DFT results

MgZnO2 (space group P3m1), (0001) biaxial strain, ε = -2% | PBE | lowest optical phonon frequency at Γ (imaginary shown as negative): 123.7 cm⁻¹ | average high-frequency dielectric constant: 3.725
Sn2ZnS3 (space group P-3m1) | PET-OMAD-S (machine-learned potential) | K_0: 68 GPa
Hf3ZrSe8, sheet, +2.25% biaxial strain in its plane | WC | VBM depth below vacuum: 5.77 eV
Hf3TiO8 (space group I-42m) | GW (G0W0 from PBE) | calculated E_g (direct): 5.491 eV
MgGePBi (space group R3m), uniaxial strain ∥ [1-100]: +0.8% | PBE | cell length a: 3.634 Å | mass density: 5.280 g/cm³ | average nearest-neighbor distance: 2.611 Å | minimum first-shell distance around Mg: 2.530 Å | distance from magnesium to the furthest atom in its first coordination sphere: 2.530 Å
NaTlSb2Se4 (space group C2/m) | HSE06@PBE (remark: doubtful) | calculated E_g (direct): 0.974 eV
ZrTi2NiSi4 (space group Pmm2) | PBEsol | density of states within about 0.2 eV of the Fermi energy: 0.664 states/eV per atom
NaSbBr4, 2D sheet, lattice fixed to that of AgSbBr4 | AM05 | calculated band gap: 2.08 eV
wurtzite MgTe (space group P63mc) | HSE06@PBE | calculated band gap: 3.28 eV; vs experiment: band gap = 3.49 eV (β, wurtzite, direct)
ThTc2Si2 (space group I4/mmm), (001) biaxial strain, ε = -1.6% | SevenNet-l3i5 (machine-learned potential) | strain energy: 4.517 meV/atom | average in-plane stress (tensile positive): -2.489 GPa
TaSbO5 (space group Pmc2_1) | PBE (remark: doubtful: it includes the strain energy of another functional's geometry) | formation energy per atom: -1.98 eV atom⁻¹
CoCu (space group C2/m), +1.12% shear strain between [001] and [010] | PBE | magnetic moment per atom: 0.79 Bohr magnetons per atom
HfSe2, 2D sheet, lattice fixed to that of HfS2 | HSEsol | calculated band gap: 0.83 eV
ScCu2GaO4 (space group P-3m1), at 12 GPa | MACE-MPA-0+D3(BJ) (machine-learned potential) | atomic volume: 11.1 Å³/atom
FeCoPdNi (space group Pmmm) | PBEsol | atomic volume: 11.8 Å³/atom
BaPdO2 (space group P4/mmm) | MACE-MPA-0 (machine-learned potential) | Voigt–Reuss–Hill shear modulus: 41.34 GPa | Young's modulus E in the Hill approximation: 106.6 GPa | highest Gamma-point phonon wavenumber of the calculated cell: 461.8 cm⁻¹ | polycrystalline Poisson's ratio ν (Hill average): 0.289 | longitudinal wave speed c_L in a polycrystal: 4.515 km s⁻¹ | aggregate shear-wave velocity V_S: 2.458 km s⁻¹
PbSi5 (space group P2/m) | PBE | formation energy per atom: 0.21 eV atom⁻¹
Ba2Si (space group Fm-3m), (001) biaxial strain, ε = -0.75% | PBE | strain energy: 0.825 meV/atom | average in-plane stress (tensile positive): -0.397 GPa
wurtzite ZnSe | PBEsol | mass density: 5.336 g/cm³ | average nearest-neighbor distance: 2.442 Å | cell length a: 3.982 Å | lattice constant c: 6.543 Å | ⟨d⟩ from the Se site to its 4 NNs: 2.443 Å; vs experiment: density = 5.266 g/cm³ (wurtzite), a = 3.98, c = 6.53 Å (wurtzite)
ScAlN2 (space group P3m1) | HSE03 | calculated band gap: 4.12 eV
Hf2N (space group P42/mnm), +1.5% biaxial strain in the (001) plane | PBE | density of states within about 0.2 eV of the Fermi energy: 0.410 states/eV per atom
NaAg2BiTe4 (space group I-42m) | PBEsol | formation energy per atom: -0.09 eV atom⁻¹
CaPbTi2O6 (space group P4/mmm) | PBE (remark: doubtful: the result may have an error that comes from the set-up or the analysis) | effective mass of electrons: 0.63 m_e
Ti3C2F (space group P-4m2) | PBEsol (remark: doubtful: it includes the strain energy of another functional's geometry) | formation energy per atom: -0.88 eV atom⁻¹